Q: What does r²SCAN+rVV10 give for the reaction O-H* + Si(OMe)4 + H2O → O-Si(OMe)3* + MeOH + H2O (first ligand exchange) on α-cristobalite SiO$_{2}$(101) with a single-silanol surface concentration of 4.9 × 10¹⁴ cm⁻² (1.63 nm² surface cell) (remark: the saddle covers only part of the step)?
A: The H-O distance at the transition state (a bond that the reaction forms, shorter of two) is 1.12 Å, the H-O distance at the transition state (a bond that the reaction forms, longer of two) is 1.25 Å, the TS bond length of the new Si-O bond is 1.86 angstrom, the transition-state O-H bond length, shorter of the two bonds broken is 1.15 angstrom, the transition-state O-H bond length, longer of the two bonds broken is 1.32 angstrom and the TS bond length of the scissile Si-O bond is 1.74 angstrom.

Q: What does r²SCAN+rVV10 give for the reaction H2 → H* + H* (dissociative adsorption) on bare wurtzite ZnO(10-10) (1.34 nm² surface cell)?
A: The TS bond length of the new H-O bond is 1.38 angstrom, the TS bond length of the new H-Zn bond is 1.76 angstrom, the H-H distance at the transition state (a bond that the reaction breaks) is 0.92 Å and the transition-state ν$_{imag}$ (lower bound) is 603 cm-1.

Task: estimate the r²SCAN+rVV10 result for the reaction OH* + H2O2 → OOH* + H2O (surface group's replacement) on hydroxylated rutile SnO$_{2}$(110) with 4.7 terminal OH and 4.7 bridging OH per nm² (surface cell area 1.29 nm²) (remark: sensitive to the slab's thickness).
Answer: d(H–O) at the TS (bond formed) 1.17 angstrom, d(Sn–O) at the TS (bond formed) 2.42 angstrom, TS bond length of the O–H bond that is cleaved 1.22 angstrom, TS bond length of the Sn–O bond that is cleaved 2.43 angstrom and lower bound on the magnitude of the imaginary frequency at the transition state 479 cm-1